First-principles data

rev-vdW-DF2 run on Hf in place of one Al atom 4.2 Å below the Al/Ni-terminated NiAl(110) surface (remark: this method missed its lab check on pure metals) finished: E_sub (Hf replacing Al, solid Hf and Al as references) = 0.73 eV
r²SCAN+rVV10 on rescaled rev-vdW-DF2 geometries run on Ir(111) slab with a single H-for-Ir substitution at 4.4 Å depth, H sits at the side of the vacancy, whose formation is included (remark: the same calculation in rev-vdW-DF2 missed its lab check on pure metals) finished: substitution energy (H taken from gaseous ½ H2, Ir returned to solid Ir) = 2.07 eV
BEEF-vdW on rescaled rev-vdW-DF2 geometries run on H in place of one Co atom 3.8 Å below the Si-terminated CoSi2(111) surface, H sits at the side of the vacancy, whose formation is included (remark: the same calculation in rev-vdW-DF2 missed its lab check on pure metals; the thin clean slab is slightly more stable with its upper planes slid) finished: substitution energy (H taken from gaseous ½ H2, Co returned to ferromagnetic solid Co) = 2.72 eV
rev-vdW-DF2 run on single W-for-Pt substitution 1.0 Å under the terminating Si plane of PtSi(011), b < a < c setting (remark: this method missed its lab check on pure metals) finished: E_sub (W replacing Pt, solid W and Pt as references) = 2.09 eV, E_segr from a like site at 4.0 Å depth to this site (negative if exothermic) = 0.61 eV
rev-vdW-DF2 run on Cu in place of one Rh atom 4.3 Å below the Rh(111) surface (remark: this method missed its lab check on pure metals) finished: E_sub (Cu replacing Rh, solid Cu and Rh as references) = 0.52 eV
r²SCAN+rVV10 on rescaled rev-vdW-DF2 geometries run on substitutional Zn at the Si site 4.4 Å below the Co/Si-terminated CoSi(100) surface (remark: the same calculation in rev-vdW-DF2 missed its lab check on pure metals; the slab may have a lower magnetic state; the clean slab may be magnetic) finished: E_sub (Zn replacing Si, solid Zn and Si as references) = 1.25 eV
r²SCAN+rVV10 on rescaled rev-vdW-DF2 geometries run on single substitutional Si impurity in the surface plane of Mo(111) (remark: the same calculation in rev-vdW-DF2 missed its lab check on pure metals) finished: E_sub (Si replacing Mo, solid Si and Mo as references) = -1.73 eV, E_segr from a like site at 5.2 Å depth to this site (negative if exothermic) = -1.63 eV
r²SCAN+rVV10 on rescaled rev-vdW-DF2 geometries run on P in place of one Si atom 5.1 Å below the Si-terminated C49-TiSi2(021) surface, axes a < c < b (remark: the same calculation in rev-vdW-DF2 missed its lab check on pure metals; the real surface would probably be partly covered by its own adatoms) finished: formation energy of substitutional P at the Si site relative to PH3(g) − 3/2 H2(g) and Si(s) = -0.28 eV
RPBE on rescaled rev-vdW-DF2 geometries run on single substitutional Ge impurity in the surface plane of Ru(0001) (remark: the same calculation in rev-vdW-DF2 missed its lab check on pure metals) finished: E_sub (Ge replacing Ru, solid Ge and Ru as references) = -1.39 eV, E_segr from a like site at 4.2 Å depth to this site (negative if exothermic) = -1.68 eV
BEEF-vdW on rescaled rev-vdW-DF2 geometries run on Cl in place of one Si atom 0.4 Å below the Si-terminated TaSi2(10-12) surface, Cl relaxes off the site (remark: the same calculation in rev-vdW-DF2 missed its lab check on pure metals) finished: energy to replace one silicon atom with chlorine, referred to gaseous HCl less half a molecule of H2 and to solid silicon = -0.92 eV, E_segr from a like site at 4.2 Å depth to this site (negative if exothermic) = -4.56 eV
RPBE on rescaled rev-vdW-DF2 geometries run on F in place of one Al atom 5.4 Å below the Al-terminated Al3Ti(110) surface, F relaxes off the site (remark: the same calculation in rev-vdW-DF2 missed its lab check on pure metals) finished: energy to replace one aluminum atom with fluorine, referred to gaseous HF less half a molecule of H2 and to solid aluminum = 2.43 eV
rev-vdW-DF2 run on Sb in place of one Si atom 2.5 Å below the Ni/Si-terminated NiSi(111) surface, axes b < a < c (remark: this method missed its lab check on pure metals) finished: formation energy of substitutional Sb at the Si site relative to SbH3(g) − 3/2 H2(g) and Si(s) = -0.12 eV, E_segr from a like site at 4.9 Å depth to this site (negative if exothermic) = -0.10 eV
rev-vdW-DF2 run on Al(111) slab with a single In-for-Al substitution at 2.4 Å depth (remark: this method missed its lab check on pure metals) finished: formation energy of substitutional In at the Al site relative to InH3(g) − 3/2 H2(g) and Al(s) = -1.46 eV, E_segr from a like site at 4.7 Å depth to this site (negative if exothermic) = -0.04 eV
RPBE on rescaled rev-vdW-DF2 geometries run on substitutional Sn at the Rh site 4.3 Å below the Al/Rh-terminated RhAl(110) surface (remark: the same calculation in rev-vdW-DF2 missed its lab check on pure metals) finished: E_sub (Sn replacing Rh, solid α-Sn and solid Rh references) = 4.42 eV
BEEF-vdW on rescaled rev-vdW-DF2 geometries run on single Sb-for-Ta substitution 4.0 Å under the terminating Al plane of Al3Ta(110), Sb moves off-site on relaxation (remark: the same calculation in rev-vdW-DF2 missed its lab check on pure metals) finished: formation energy of substitutional Sb at the Ta site relative to SbH3(g) − 3/2 H2(g) and Ta(s) = 1.76 eV
r²SCAN+rVV10 on rescaled rev-vdW-DF2 geometries run on substitutional F at the Sc site 0.2 Å below the Al/Sc-terminated Al3Sc(111) surface, F moves off-site on relaxation (remark: the same calculation in rev-vdW-DF2 missed its lab check on pure metals) finished: energy to replace one scandium atom with fluorine, referred to gaseous HF less half a molecule of H2 and to solid scandium = 0.56 eV, E_segr from a like site at 4.9 Å depth to this site (negative if exothermic) = -1.95 eV